Calculated properties

| Formula | Case | Functional | Remark | Result |
|---|---|---|---|---|
| (0001) surface of AlN with three fluorine atoms for every four outermost aluminum atoms | surface Al atom (bonded to 3 N, and to Cl of the adsorbate; 1.7 Å below the adsorbate-free surface's top heavy atom; one of 2 alike) beside intact adsorbed ZrCl4, coverage 1.00 per nm² | r²SCAN ΔSCF on r²SCAN+rVV10 geometries | its lab check passed, but had no case like this; the slab has an unscreened polarization field; the slab's own field lowers the top's lines by roughly 0.55 eV against the substrate's; a bond of the surface opens | binding energy offset of the aluminum 2p3/2 photoemission peak from the substrate's own peak 0.30 eV; Al 2p3/2 CLS in the initial-state approximation, relative to the substrate peak 0.23 eV |
| hydroxylated α-Al2O3(0001) slab carrying 15.3 bridging OH groups per square nanometer of surface | Al atom (bonded to 3 H and N, and to O of the surface) of intact adsorbed AlH3(NMe3), coverage 0.73 per nm² | r²SCAN ΔSCF on r²SCAN+rVV10 geometries | its lab check passed, but had no case like this | binding energy offset of the aluminum 2p3/2 photoemission peak from the substrate's own peak -0.12 eV; Al 2p3/2 CLS in the initial-state approximation, relative to the substrate peak 0.01 eV; Al 2p3/2 final-state shift vs. the substrate line -0.13 eV |